Simulation summary

r2SCAN meta-GGA predicts that the (10-11) face of AlN in #186 (wurtzite structure, 18.9 Å slab, relaxed in the 1×1 cell, cut between atomic planes 0.39 Å apart, with Al outermost on both sides, on one of the slab's two faces, for the Al atom 1.82 Å below the outermost atom) (remark: may depend on the slab's thickness) has an out-of-plane displacement Δz from the bulk site (positive outward) of -0.19 Å, a lateral atomic relaxation from the bulk-truncated position of 0.15 Å, a Bader effective charge Q of 2.40 e, a minimum Al-N distance of 1.825 Å and a local magnetic moment of 0.00 μB.
r2SCAN meta-GGA predicts that an O vacancy with added H and F near the interface of amorphous HfO2 on amorphous InGaZnO4 (5.7 Å into the amorphous HfO2 from interface 1) (remark: one site in one model; a lower structure may be missing; not checked against measurements) has an energy released on binding free H and F atoms, with the system held at charge +2 throughout of 7.98 eV, an E_bind (free H and F atom reference, >0 = bound), EF = E_VBM of amorphous InGaZnO4 of 7.98 eV, a binding energy relative to a free H atom and a free F atom (positive if bound), Fermi level at mid-gap of amorphous InGaZnO4 of 7.98 eV and a binding energy vs. free H + free F atoms (bound if > 0), Fermi energy at the conduction-band minimum of a-InGaZnO4 of 7.98 eV.